DFT-r2SCAN predicts that a Zn atom (bonded to 4 O at 1.91 to 2.08 Å) in amorphous InGaZnO4 generated with a cooling rate of 270 K/ps (defect-free, melt-quenched sample 6) (remark: such values missed their lab check; a learned potential made the glass; the sign means little, as η is near 1) has a ⁶⁷Zn quadrupolar coupling constant C_Q of 18.8 MHz and a quadrupole asymmetry parameter η of 0.99.